First-principles data

| compound | space group | system | method | result |
|---|---|---|---|---|
| Sc4Ag2HgAl | R-3m | on the lattice of Sc4Ag2ZnAl | r2SCAN+SOC | near-Fermi-level density of states (DOS, window half-width ≈ 0.2 eV) 0.695 states/eV per atom |
| Gd1 Pd2 Si2 | I4/mmm, #139 | -4.5% strain along [001], no Poisson relaxation | HSE06 | near-Fermi-level density of states (DOS, window half-width ≈ 0.2 eV) 0.319 states/eV per atom; spin polarization around the Fermi energy -2.48 %; maximum local spin moment 7.093 μB |
| Co6 Fe1 Ni1 Pt2 | Amm2, #38 | - | PBEsol | near-Fermi-level density of states (DOS, window half-width ≈ 0.2 eV) 0.940 states/eV per atom; spin polarization around the Fermi energy -54.38 %; maximum local spin moment 2.706 μB |
| Al1 Au1 Ti2 | I4/mmm, #139 | in the Hf$_2$AuAl lattice | r2SCAN+SOC | near-Fermi-level density of states (DOS, window half-width ≈ 0.2 eV) 0.638 states/eV per atom; maximum local spin moment 0.754 μB; largest single-atom μ$_{orb}$ (magnitude) 0.012 μB |
| As4 Be1 Pb1 Sn2 | I-4, #82 | - | PBEsol | near-Fermi-level density of states (DOS, window half-width ≈ 0.2 eV) 0.510 states/eV per atom |
| Fe1 Ni1 Pd2 | P4/mmm, #123 | +2% biaxial strain parallel to (001), zero out-of-plane strain | HSE06 | near-Fermi-level density of states (DOS, window half-width ≈ 0.2 eV) 0.491 states/eV per atom; spin polarization around the Fermi energy -54.95 %; maximum local spin moment 3.706 μB |
| As2 Pb1 Sn1 | R3m, #160 | in the SnSbAs$_2$ lattice | LDA | near-Fermi-level density of states (DOS, window half-width ≈ 0.2 eV) 0.440 states/eV per atom; mean magnitude of the group velocity on the Fermi surface 8.035 10⁵ m/s |
| Co3 V1 | I4/mmm, #139 | - | LDA | near-Fermi-level density of states (DOS, window half-width ≈ 0.2 eV) 1.292 states/eV per atom; mean magnitude of the group velocity on the Fermi surface 2.153 10⁵ m/s; spin polarization around the Fermi energy -17.31 %; maximum local spin moment 0.867 μB |